DFT results

Crystal & Case & Functional & Remark & Result \\
\hline
amorphous-phase InGaZnO$_4$ & Zn atom (bonded to 4 O; 2.27 Å from the defect) at an O vacancy (charge +2; the missing O was bonded to 1 In, 1 Ga and 1 Zn; nearest metals Zn at 2.3 Å, In at 2.6 Å, Ga at 2.7 Å, Zn at 3.2 Å and In at 3.4 Å) & LAK on r2SCAN geometries & such values missed their lab check; a learned potential made the glass & C_Q(⁶⁷Zn) 33.5 MHz \\
α-quartz SiO2(0001) with 9.7 geminal silanols per nm² & surface O atom (bonded to 2 Si; 2.3 Å below the surface's top heavy atom; one of 7 alike) & r2SCAN on r2SCAN+rVV10 geometries & - & atoms-in-molecules (AIM) charge on O in the ground state -1.63 e; Q$_{Bader}$ of O (final state, incl. core-hole charge) -0.91 e \\